First-principles data

Crystal & Symmetry & Case & Theory & Remark & Result \\
\hline
CaB$_2$PtO$_6$ & R$\bar{3}$, #148 & +1.5% biaxial strain parallel to (10$\bar{1}$0) & DFT (PBEsol) & doubtful & hole effective mass (harmonic mean over directions) 2.340 m₀ \\
NaCu3S2 & C2/m & - & DFT (PBEsol) & doubtful: the gap is so narrow that the bands may be inverted & hole effective mass (harmonic mean over directions) 0.838 m₀ \\
ordered AlP$_{0.5}$As$_{0.5}$ & P$\bar{4}$m2, #115 & in the Ga$_2$PAs lattice & PBEsol+D3(BJ)+SOC & - & hole effective mass (harmonic mean over directions) 0.306 m₀ \\
Li2TaNbO6 & R-3 & +0.8% biaxial strain in the (0001) plane & DFT (PBE) & - & hole effective mass (harmonic mean over directions) 1.757 m₀ \\
ordered Ba$_{0.5}$Ca$_{0.5}$SnO$_3$ & P4/mmm, #123 & - & r2SCAN meta-GGA & doubtful & hole effective mass (harmonic mean over directions) 1.038 m₀ \\
SnSiO4 & P63 & - & DFT (PBEsol) & - & hole effective mass (harmonic mean over directions) 2.961 m₀ \\
NbNa$_3$O$_8$ & I$\bar{4}$2m, #121 & - & PW91 & doubtful & hole effective mass (harmonic mean over directions) 6.088 m₀ \\
ordered Hf$_{0.75}$Zr$_{0.25}$Se$_2$ & C2/m, #12 & +1% biaxial strain parallel to (100) & r²SCAN+D3(BJ) & - & hole effective mass (harmonic mean over directions) 0.553 m₀; strain energy 2.146 meV atom⁻¹; direction-averaged in-plane stress σ$_{ip}$ (positive for tension) 1.409 GPa \\
MoS$_2$ & - & free-standing 2D crystal & DFT (PBE) & doubtful & hole effective mass (harmonic mean over directions) 3.139 m₀ \\
PbCu$_2$O$_2$ & C2/c, #15 & sheared by +2.25% between the [100] and [010] axes & DFT-LDA & doubtful & hole effective mass (harmonic mean over directions) 0.860 m₀ \\
ordered PbS$_{0.5}$Se$_{0.5}$ & Amm2, #38 & - & DFT-LDA & - & hole effective mass (harmonic mean over directions) 0.243 m₀ \\
CdCsAs$_3$O$_6$ & R3, #146 & - & DFT (PBEsol) & doubtful & hole effective mass (harmonic mean over directions) 1.080 m₀ \\
PbTiBa$_2$O$_6$ & Amm2, #38 & - & r2SCAN meta-GGA & doubtful & hole effective mass (harmonic mean over directions) 0.597 m₀ \\
HfLuNO$_2$ & Pmma, #51 & - & r2SCAN meta-GGA & - & hole effective mass (harmonic mean over directions) 0.524 m₀ \\
ordered In$_{0.5}$Ga$_{0.5}$AlO$_3$ & Cm, #8 & sheared by +0.75% between the [001] and [010] axes & r2SCAN meta-GGA & doubtful & hole effective mass (harmonic mean over directions) 4.250 m₀ \\
BiNbLi$_2$O$_6$ & R3, #146 & - & r2SCAN meta-GGA & doubtful & hole effective mass (harmonic mean over directions) 1.990 m₀ \\
InKSe$_2$ & I$\bar{4}$2d, #122 & - & DFT (PBEsol) & - & hole effective mass (harmonic mean over directions) 0.525 m₀ \\
ordered Sr$_{0.5}$Ba$_{0.5}$H$_2$ & P4/mmm, #123 & - & DFT (PBE) & - & hole effective mass (harmonic mean over directions) 0.381 m₀ \\
ScCuSiO$_4$ & I2$_1$2$_1$2$_1$, #24 & pressurized to 3 GPa & r2SCAN meta-GGA & - & hole effective mass (harmonic mean over directions) 3.356 m₀ \\
Cs2Sn2Cl3Br3 & P4mm & +1.6% biaxial strain in the (110) plane & DFT-LDA & - & hole effective mass (harmonic mean over directions) 0.210 m₀ \\
Mg3CdF8 & Cmmm & +4.5% uniaxial strain along [100] & vdW-DF & doubtful & hole effective mass (harmonic mean over directions) 1.711 m₀ \\
ordered MgSi$_{0.5}$Ge$_{0.5}$O$_3$ & Cm, #8 & - & r2SCAN meta-GGA & - & hole effective mass (harmonic mean over directions) 2.794 m₀ \\
Ga3Al3NAs5 & Pmm2 & -0.8% biaxial strain in the (001) plane & DFT (PBE) & - & hole effective mass (harmonic mean over directions) 0.142 m₀; strain energy 1.033 meV atom⁻¹; direction-averaged in-plane stress σ$_{ip}$ (positive for tension) -0.971 GPa \\
In2Ag4Cl5Br & P3m1 & -1% biaxial strain in the (10-10) plane & DFT (PBE) & - & hole effective mass (harmonic mean over directions) 1.123 m₀; strain energy 0.433 meV atom⁻¹; direction-averaged in-plane stress σ$_{ip}$ (positive for tension) -0.180 GPa \\